Computed values

When Si₂GeO₆ (No. 21) is calculated with PBE+D3 (remark: doubtful: it includes the strain energy of another functional's geometry), the excess enthalpy over a mechanical mixture of P6222 SiO₂ and P6222 GeO₂ is 7.763 meV atom⁻¹.